Calculated properties

Crystal & Symmetry & Case & Functional & Remark & Result \\
\hline
(110) tetragonal Co₅Pd surface & P4/mmm & 5.4 Å film & DFT-PBEsol & - & DOS within ~0.2 eV of E_F 1.466 states/eV per atom; spin polarization ratio near the Fermi energy -71.77 %; maximum atom-resolved spin moment 1.931 μ_B \\
InSbO₃ & - & Hg replacing In (Hg_In) in a sheet, 1 in 6 & DFT (r2SCAN) & - & substitutional energy 5.11 eV \\
rhombohedral Zr₂Nb₃Fe & R-3m & Sn replacing Nb (Sn_Nb), 1 in 12 & BEEF-vdW & - & DOS within ~0.4 eV of E_F 0.909 states/eV per atom \\
rhombohedral ZrTiSnS₆ & R3 & isolated sheet, 2 layers & HSE06+D3(BJ) & doubtful: the cells may differ in a second way, such as a distortion that only some of them made, so their differences needn't come from the stated change & ionization energy 7.15 eV \\
(110) tetragonal AgCu₃ surface & P4/mmm & 7.6 Å film & hybrid DFT (HSE06) & doubtful: it includes the strain energy of another functional's geometry & surface energy γ 1.14 J/m^2 \\
cubic Mg₂C & Fm-3m & - & GLLB-SC & - & calculated band gap 1.93 eV \\
monoclinic Ca₆SeTe₅ & C2/m & - & MACE-MPA-0 (machine-learned potential) & - & volume per atom 31.7 Å^3/atom \\
(110) fluorite-type RaF₂ surface & - & 9.0 Å film & mBEEF & - & ionization energy 6.80 eV \\
(11-20) trigonal CoNiCu₂ surface & P3m1 & 3.7 Å film & MACE-MPA-0 (machine-learned potential) & - & surface energy γ 1.96 J/m^2 \\
Ba₃Al₂Sn₂ & - & thin film exposing the (100) face, about 11 Å thick, with Ga for the outermost Al & DFT (r2SCAN) & - & DOS within ~0.2 eV of E_F 1.022 states/eV per atom \\
(11-20) trigonal BaV₂CoO₈ surface & P-3 & 7.7 Å film & r2SCAN+rVV10 & - & ionization energy 6.79 eV \\
(110) orthorhombic CrAs₂ surface & Cmc2₁ & 8.8 Å film & r2SCAN+rVV10 & - & magnetization M 0.82 μ_B/atom \\
rhombohedral Mg₂CdZn₄O₇ & R3m & neutral vacant Zn site (Va_Zn) (site 1 of 4), 42-atom cell & vdW-DF-cx & doubtful: the moment doesn't fit the electron count, so bands are partly filled on this k-mesh & M_tot per cell 1.762 μ_B; maximum atom-resolved spin moment 0.331 μ_B \\
CrRh7 & Fm-3m & neutral Rh-on-Cr antisite, 32-atom cell, Rh-rich & DFT-PBEsol & - & E_f 0.05 eV \\
monoclinic GdBiSO₂ & Cm & - & rMS-RPBEl & - & magnetization M 1.40 μ_B/atom \\
monoclinic Ti₅Ta₃C₄ & Cm & neutral vacant C site (Va_C) (next to 1 Ta and 5 Ti), 24-atom cell & DFT-PBEsol & - & DOS within ~0.4 eV of E_F 0.741 states/eV per atom \\
monoclinic Mn₂Sn₃O₈ & C2/m & P replacing O (P_O) (next to 3 Sn), 1 in 16 & hybrid DFT (HSE06) & - & calculated E_gap (HOMO-LUMO) 1.624 eV; M_tot per cell 19 μ_B; maximum atom-resolved spin moment 4.349 μ_B \\
Pd4CuSn & C2/m & (010) surface, 8.6 Å film & hybrid DFT (HSE06) & - & calculated band gap 0.00 eV \\
tetragonal IrNiCuAl₂Ga & I4mm & - & SevenNet-0 (machine-learned potential) & doubtful: it relaxed to a cell whose proportions differ from the given one's by over 8% & volume per atom 13.4 Å^3/atom \\
(100) tetragonal MnGe₄Se₅ surface & I4 & 8.7 Å film & DFT-PBEsol & - & average nearest-neighbor distance 2.580 Å; geometric slab thickness excluding atomic radii 7.785 Å; shortest interatomic contact 2.552 Å \\
tetragonal Ni₂AuCu & P4mm & - & HSEsol & - & calculated band gap 0.00 eV \\
tetragonal NiCu₄ & I4/mmm & neutral Cu-on-Ni antisite (Cu_Ni), 25-atom cell, Ni-rich & DFT (r2SCAN) & doubtful: the cells may be in different spin or electronic states, so their differences needn't come from the stated change & E_f -0.18 eV \\
monoclinic NiAuTe₄ & P2/m & As replacing Au (As_Au), 1 in 4 & r2SCAN+rVV10+SOC & doubtful: it includes the strain energy of another functional's geometry & substitutional energy 0.30 eV \\
InAl6Sb7 & R3m & neutral Al vacancy (site 6 of 6), 42-atom cell & r2SCAN+D3(BJ)-ATM & doubtful: the moment doesn't fit the electron count, so bands are partly filled on this k-mesh & calculated widest gap in the density of states around E_F 0.633 eV; calculated E_gap (HOMO-LUMO) 0.000 eV \\
tetragonal NbV₂Ga₂ & P4/mbm & neutral vanadium-on-Nb antisite, 30-atom cell & hybrid DFT (HSE06) & - & DOS within ~0.4 eV of E_F 0.412 states/eV per atom \\
tetragonal HfTiAl₂ & P4/mmm & Na replacing Hf (Na_Hf), 1 in 8 & DFT-PBEsol & - & substitutional energy 2.10 eV \\
tetragonal CaAg₄Zn₂ & I4/mmm & - & r2SCAN+rVV10 & - & enthalpy of formation -0.16 eV per atom \\
orthorhombic HfTe₅ & Cmcm & Ta replacing Hf (Ta_Hf), 1 in 6 & r2SCAN+rVV10 & - & cell length a 3.951 Å; lattice constant b 14.65 Å; unit-cell parameter c 13.76 Å; mean dopant–neighbour distance over the 8 closest atoms 2.883 Å; lattice volume change on a per-atom basis -1.087 % \\
tetragonal TiTa₂Mo₅ & I4/mmm & neutral vacant Ta site (Va_Ta), 32-atom cell & BEEF-vdW & - & DOS within ~0.4 eV of E_F 0.874 states/eV per atom \\
GaBP2 & Pmc21 & neutral B vacancy, 32-atom cell, from the pure elements & r2SCAN+D3(BJ)-ATM & - & E_f 3.09 eV \\
hexagonal VIn₇Se₈ & P-6m2 & close pair & PET-OMat-S+D3(BJ) (machine-learned potential) & - & binding energy E_b of the defect pair (negative for attraction) 0.099 eV \\
mitrofanovite Pt3Te4 & R-3m & Zr substituting for Pt (next to 3 Pt and 3 Te), 1 in 12 & vdW-DF2 & - & DOS within ~0.4 eV of E_F 0.475 states/eV per atom \\